| Crystal | System | Theory | Remark | Result |
|---|---|---|---|---|
| OH-terminated α-cristobalite SiO2(101), 4.9 single SiOH/nm² | reaction O-Co(C5H5)* + H2O + H2O → O-Co(OH)* + CpH + H2O (co-reactant's ligand exchange; following O-H* + CoCp2 → O-Co(C5H5)* + CpH; the grafted Co is bonded to one O and one OH of the surface), 1.63 nm² surface cell | HSE06-D3(BJ)//r²SCAN+rVV10 | not checked against measurements; the reference surface isn't in its lowest form; the reference surface relaxed to a lower form | ΔE_coads, both molecules before reaction, negative means bound -1.54 eV; reaction energy after desorption of the gaseous product, relative to the separated reactants 0.52 eV; reaction energy excluding product desorption (separated reactants to adsorbed products) -0.21 eV; E(both gaseous products desorbed) − E(both adsorbed) 0.73 eV |
| Si(111) covered by 1 ML H (one per top Si atom) | etch step (*Si)3SiH + H2O(g) + H2O(g) → (*Si)2SiH(OH) + *SiH + H2O(g) (H2O breaking the Si-Si back bond, with a second H2O as the proton's relay), 1.15 nm² surface cell | ωB97M-V//r²SCAN+rVV10 | not checked against measurements | combined adsorption energy of the two reactant molecules before reaction (negative = exothermic) -0.48 eV; ΔEr from isolated reactants to desorbed products 0.06 eV; E(adsorbed products) − E(separated reactants) -0.30 eV; E_des(product) 0.36 eV |